Computed values

The band of the symmetric N-H stretch of hydrogen-bonded NH2 bonded to Si (the lower in wavenumber of 2 such; 2 modes per cell) at the reacting site after the step N-MoF5* + N2H4 → N-MoF4(NHNH2)* + HF (earlier: MoF6 binds at N-H and loses F as HF; one surface proton had also moved) on β-Si3N4(0001) with 6.0 NH2 and 6.0 NH per nm² (1.5 nm² cell) was studied in r²SCAN+rVV10 (remark: such values missed their lab check in r2SCAN+rVV10; the product may have lower forms; rough for a hydrogen-bonded group), where its anharmonic wavenumber (Morse estimate) equals 3307 cm-1.
Within r²SCAN+rVV10, the band of the O-H stretch of hydrogen-bonded OH bonded to Si (the higher in wavenumber of 2 such; 2 modes per cell) at the reacting site after the step O-SiHCl2* + H2O → O-SiHCl(OH)* + HCl (earlier: SiHCl3 binds at O-H and loses Cl as HCl) on OH-terminated amorphous SiO2 (4.1 OH nm⁻²) (1.5 nm² cell) (remark: such values missed their lab check in r2SCAN+rVV10; one small patch, and a learned potential made the glass; the product may have lower forms; rough for a hydrogen-bonded group) is found to have an anharmonic wavenumber (Morse estimate) of 3238 cm-1.